Computed values

YLaGeI$_{2}$ (R3m, #160), +3% biaxial strain in (0001), no Poisson relaxation by PBE+D3(BJ) → strain energy 14.45 meV/atom, average in-plane stress (tensile positive) 2.179 GPa
Ni$_{2}$PtCo$_{2}$ (R3m, #160), +2.4% biaxial strain in (0001), no Poisson relaxation by EAM (force field) → strain energy 16.37 meV/atom, average in-plane stress (tensile positive) 8.682 GPa
ordered W$_{0.75}$Mo$_{0.25}$Se$_{2}$ (Pmm2, #25), biaxially strained by +2% in the (010) plane by GFN1-xTB (tight binding) → strain energy 8.826 meV/atom, average in-plane stress (tensile positive) 3.556 GPa
SiSn (R3m), -0.5% biaxial strain in the (0001) plane by GFN1-xTB (tight binding) → strain energy 0.391 meV/atom, average in-plane stress (tensile positive) -0.461 GPa
ordered Mg$_{0.5}$Zn$_{0.5}$SiN$_{2}$ (P2$_{1}$, #4), biaxially strained by +1.5% in the (001) plane by PET-OMAD-S (machine-learned potential) → strain energy 4.961 meV/atom, average in-plane stress (tensile positive) 4.993 GPa
BiScO$_{2}$Te (I4mm, #107), biaxially strained by -1% in the (110) plane by PBEsol → strain energy 2.193 meV/atom, average in-plane stress (tensile positive) -1.817 GPa
ordered K$_{0.5}$Na$_{0.5}$I (R$\bar{3}$m, #166), biaxially strained by -3% in the (0001) plane by r2SCAN → strain energy 5.365 meV/atom, average in-plane stress (tensile positive) -0.770 GPa
AlGaInP$_{3}$ (Cm, #8), +1.6% biaxial strain in (100), no Poisson relaxation by MACE-MPA-0 (machine-learned potential) → strain energy 6.909 meV/atom, average in-plane stress (tensile positive) 2.950 GPa
Ta$_{2}$O$_{5}$ (tantalum pentoxide) (Cmmm, #65), +0.8% uniaxial strain parallel to [010] by PBEsol → strain energy 0.689 meV/atom, tension-positive uniaxial stress 2.130 GPa
BaSrTi2O6 (Pm), -1.2% biaxial strain in the (001) plane by CHGNet 0.3.0 (machine-learned potential) → strain energy 1.671 meV/atom, average in-plane stress (tensile positive) -1.653 GPa
ZnSe (zinc selenide), biaxially strained by +1.5% in the (001) plane by r2SCAN → strain energy 2.223 meV/atom, average in-plane stress (tensile positive) 1.179 GPa
LuLaF$_{6}$ (P2/m, #10), +1.6% uniaxial strain parallel to [010] by SevenNet-l3i5 (machine-learned potential) → strain energy 1.308 meV/atom, tension-positive uniaxial stress 1.629 GPa
CrPtO2 (C2/m), +2% biaxial strain in the (010) plane by CHGNet 0.3.0 (machine-learned potential) (remark: doubtful) → strain energy 5.559 meV/atom, average in-plane stress (tensile positive) 3.687 GPa
TmLa (P-6m2), +2.25% shear strain between [1-100] and [11-20] by MACE-MPA-0 (machine-learned potential) → strain energy 0.658 meV/atom, tangential stress 0.278 GPa
MoW$_{2}$S$_{3}$Se$_{3}$ (Cm, #8), biaxially strained by +0.8% in the (001) plane by PBE+D3(BJ) → strain energy 0.879 meV/atom, average in-plane stress (tensile positive) 1.120 GPa
PdNi2 (P-3m1), +1% uniaxial strain along [0001] by PET-OMat-S (machine-learned potential) → strain energy 1.034 meV/atom, tension-positive uniaxial stress 2.644 GPa
dhcp aluminum, biaxially strained by +2% in the (0001) plane by CHGNet 0.3.0 (machine-learned potential) → strain energy 1.349 meV/atom, average in-plane stress (tensile positive) 0.686 GPa
NbS$_{2}$Cl$_{2}$ (C2/m, #12), -1.6% uniaxial strain parallel to [100] by LDA → strain energy 1.159 meV/atom, tension-positive uniaxial stress -1.205 GPa
Ge$_{3}$Br$_{2}$I$_{4}$ (P$\bar{3}$m1, #164), +2% biaxial strain in (0001), no Poisson relaxation by optB88-vdW → strain energy 4.386 meV/atom, average in-plane stress (tensile positive) 0.951 GPa
Sc$_{7}$YN$_{8}$ (P2/m, #10), biaxially strained by -3% in the (001) plane by revPBE → strain energy 31.16 meV/atom, average in-plane stress (tensile positive) -14.47 GPa
ordered Sn$_{0.5}$Si$_{0.5}$O$_{2}$ (I$\bar{4}$, #82), +1% biaxial strain in (110), no Poisson relaxation by PBEsol → strain energy 0.150 meV/atom, average in-plane stress (tensile positive) 0.464 GPa
NiCo$_{2}$FeB$_{4}$ (Pm, #6), biaxially strained by -1.5% in the (100) plane by MACE-MPA-0 (machine-learned potential) → strain energy 5.095 meV/atom, average in-plane stress (tensile positive) -7.100 GPa
SnSi$_{5}$Ge$_{6}$ (Pmm2, #25), -0.5% uniaxial strain parallel to [100] by PBEsol → strain energy 0.255 meV/atom, tension-positive uniaxial stress -0.663 GPa
ZnMg$_{5}$O$_{6}$ (Cmmm, #65), +1% biaxial strain in (001), no Poisson relaxation by rigid-ion Morse (force field) → strain energy 2.289 meV/atom, average in-plane stress (tensile positive) 3.764 GPa
PbRb$_{2}$O$_{3}$ (Cmc2$_{1}$, #36), biaxially strained by -1% in the (001) plane by PET-MAD-S 1.6 (machine-learned potential) → strain energy 1.169 meV/atom, average in-plane stress (tensile positive) -0.954 GPa
HfGeW2O10 (Pmm2), -2% biaxial strain in the (001) plane by PBEsol (remark: doubtful) → strain energy 15.14 meV/atom
Mn6IrFeN2 (Fm-3m), -1.2% biaxial strain in the (001) plane by PET-OMat-S (machine-learned potential) → strain energy 2.885 meV/atom, average in-plane stress (tensile positive) -3.958 GPa
Zr$_{2}$LaNaO$_{6}$ (Pmma, #51), biaxially strained by +1.2% in the (010) plane by r2SCAN → strain energy 3.753 meV/atom, average in-plane stress (tensile positive) 3.809 GPa
PtIrMn$_{3}$Mo$_{3}$ (Pm, #6), +4.5% biaxial strain in (001), no Poisson relaxation by PET-OMat-S (machine-learned potential) → strain energy 50.42 meV/atom, average in-plane stress (tensile positive) 13.49 GPa
Hf$_{2}$Ge (I4/mcm, #140), biaxially strained by -2% in the (001) plane by MACE-MPA-0 (machine-learned potential) → strain energy 13.90 meV/atom, average in-plane stress (tensile positive) -5.821 GPa
Al4Se3S (P3m1), +0.8% biaxial strain in the (0001) plane by PBEsol+D3(BJ) → strain energy 1.108 meV/atom, average in-plane stress (tensile positive) 0.940 GPa
Ni$_{2}$Fe$_{3}$ (Fmmm, #69), +1% biaxial strain in (001), no Poisson relaxation by MACE-MPA-0 (machine-learned potential) → strain energy 2.937 meV/atom, average in-plane stress (tensile positive) 3.948 GPa